With HSE06-D3(BJ) on r²SCAN+rVV10 geometries, we obtain for an antiparallel bilayer of MoS2 in AbA CbC stacking (site letters run upward through the stack, cations lowercase and anions uppercase) (remark: not checked against measurements; sensitive to the layer spacing, which this method didn't relax) an energy relative to AbA BaB stacking of 17.79 meV per unit cell.

With rev-vdW-DF2, we obtain for a bilayer of H-MoSTe (S-Mo-Te from the bottom) on MoSe2 midway between AbA BaB and AbA CbC stacking (stacking listed bottom to top, anions in uppercase, layers strained to a common in-plane lattice constant) (remark: not checked against measurements; sensitive to the choice of valence shells) an energy relative to AbA BaB stacking of 18.88 meV per unit cell and an interlayer spacing between the facing atomic planes of 3.169 Å.

Calculations on a bilayer of WSSe (S-W-Se from the bottom) on MoSSe (Se-Mo-S from the bottom) midway between AbA BaB and AbA CbC stacking (stacking listed bottom to top, anions in uppercase, layers strained to a common in-plane lattice constant) with optB86b-vdW (remark: not checked against measurements; sensitive to the choice of valence shells) yield an energy relative to AbA BaB stacking of 18.19 meV per unit cell and an interlayer spacing between the facing atomic planes of 3.153 Å.

Calculations on monolayer H-WSTe (Te–W–S, Te side down) stacked on monolayer MoSe2 in the AbA CbC configuration (stacking listed bottom to top, anions in uppercase, layers strained to a common in-plane lattice constant) with optB86b-vdW (remark: not checked against measurements; sensitive to the choice of valence shells) yield an energy relative to AbA BaB stacking of 39.47 meV per unit cell and an interlayer spacing between the facing atomic planes of 3.524 Å.